DFT results

Ba4Ni3C5 (barium nickel carbide) in C2/m
functional: r²SCAN
reflectivity at 450 nm: 32 %
reflectivity at 550 nm: 34 %
reflectivity at 633 nm: 35 %
reflectivity at 650 nm: 35 %

YRhIrIn in F-43m
functional: r²SCAN
per-atom electron population of the occupied In(5s) states: 1.1
normalized first moment of the occupied In 5s projected density of states about E_F: -6.59 eV
per-atom electron population of the occupied In(5p) states: 2.1
normalized first moment of the occupied In 5p projected density of states about E_F: -3.50 eV